Computed values

We ran HISS on the (100) surface of Y2Al3Si2 (C2/m) (5.0 Å film) (remark: doubtful) and found that its density of states within about 0.2 eV of the Fermi level is 0.347 states/eV per atom.

We ran GGA-PBEsol on the (001) monoclinic NbCuTe2 surface (P21/m) (13.8 Å film) and found that its surface energy is 0.61 J/m2.

When rhombohedral Pt2Cu (R-3m) is calculated with PET-OMAD-S (machine-learned potential), the volume is 14.0 Å³/atom.

We ran HSE on the (100) tetragonal CaFeNiAs2 surface (I-4m2) (7.9 Å film) (remark: not the ground state) and found that its work function is 4.42 eV.

When an indium-for-polonium substitution in cubic Rb2PoBr6 (Fm-3m) (1 in 4) is calculated with GGA-PBEsol (remark: doubtful: the cell isn't fully relaxed), the substitution energy is -0.03 eV.

We ran PBEsol+DMFT on an aluminum-for-vanadium substitution in monoclinic HfV2O6 (C2/m) (1 in 6) and found that its largest lasting moment of a d shell in the paramagnet is 1.002 μB and its largest instantaneous moment of a d shell is 1.600 μB.

When As substituting for Ge in VCoGe (F-43m) (1 in 8) is calculated with rev-vdW-DF2 (remark: doubtful), the net spin moment of the cell is 0.004 μB and the largest spin moment on one atom is 0.001 μB.

When tetragonal Zr2Ti2CrN5 (I4/mmm) is calculated with GGA-PBEsol, the elastic constant C13 is 114.2 GPa, the elastic constant C33 is 562.1 GPa, the elastic constant C44 is 130.2 GPa, the largest spin moment on one atom is 2.300 μB, the Poisson's ratio (Hill average) is 0.238 and the longitudinal speed of sound in a polycrystal is 8.704 km/s.

We ran HSE on a sodium-for-calcium substitution in tetragonal CaYSe2 (P4/mmm) (1 in 8) and found that its substitution energy is 0.56 eV.

When a zinc-for-aluminum substitution in fluorite-type PtAl2 (1 in 16) is calculated with r²SCAN, the lattice constant a is 5.901 Å, the mean distance from the doped site to its 4 nearest neighbours is 2.595 Å and the change in volume per atom is -0.009 %.

When orthorhombic Ni2B (Pnma) is calculated with PET-OMat-S (machine-learned potential) (remark: without LO-TO splitting), the top optical phonon is 589 cm-1.

When a magnesium-for-aluminum substitution (site 3 of 8) in monoclinic ordered AlP0.125As0.625Sb0.25 (Cm) (1 in 24) is calculated with MACE-MPA-0 (machine-learned potential), the substitution energy is 0.46 eV.

We ran GGA-PBEsol on the (100) tetragonal YNi4Sb2 surface (P42/mnm) (11.1 Å film) (remark: doubtful: the cells may differ in a second way, such as a distortion that only some of them made, so their differences needn't come from the stated change) and found that its density of states within about 0.2 eV of the Fermi level is 0.949 states/eV per atom.

We ran HSE on triclinic Fe3PtNi4 (P-1) and found that its density of states within about 0.4 eV of the Fermi level is 0.291 states/eV per atom, its spin polarisation near the Fermi level is -28.81 % and its largest spin moment on one atom is 3.381 μB.

We ran rVV10 on Sr2Pb4I11Br (Pm) and found that its hole mass (harmonic mean over directions) is 0.848 m_e and its energy of mixing from SrPb2Br6 and SrPb2I6 in the R-3m structure is -7.851 meV/atom.

When a neutral Na vacancy (site 3 of 4) in Na5InS4 (P21/m) (40-atom cell) is calculated with MS0 (remark: doubtful: the moment doesn't fit the electron count, so bands are partly filled on this k-mesh), the net spin moment of the cell is 0.749 μB and the largest spin moment on one atom is 0.057 μB.

When the (010) orthorhombic FeCoNi3 surface (Cmcm) (17.3 Å film) is calculated with LDA, the density of states within about 0.2 eV of the Fermi level is 1.052 states/eV per atom, the spin polarisation near the Fermi level is -66.95 % and the largest spin moment on one atom is 2.674 μB.

We ran GGA-PBEsol on a neutral Pt interstitial in SrPt2O6 (P-31m) (27-atom cell, from the pure elements) and found that its defect formation energy is -1.08 eV.

We ran r²SCAN on α-CuI2O6 and found that its largest spin moment on one atom is 0.703 μB.

We ran HSE on Ba2SO (Pnnm) and found that its calculated band gap is 3.15 eV.

We ran HSEsol on the (110) tetragonal Co3Pt5 surface (P4/mmm) (7.6 Å film) (remark: doubtful: it includes the strain energy of another functional's geometry) and found that its surface energy is 2.27 J/m2.

We ran r²SCAN on neutral ruthenium on the platinum site (site 1 of 5) in tetragonal RuPt14Pd (P4/mmm) (32-atom cell, from the pure elements) and found that its defect formation energy is 0.06 eV.

When a strontium-for-barium substitution (site 2 of 2) in trigonal Ba3HfSn2O9 (P-3m1) (1 in 9) is calculated with GGA-PBEsol, the calculated widest gap near the Fermi level is 2.698 eV and the calculated gap between filled and empty levels is 2.698 eV.

We ran GGA-PBEsol on the (001) monoclinic Pt2Ni5 surface (C2/m) (11.3 Å film) and found that its surface energy is 2.63 J/m2.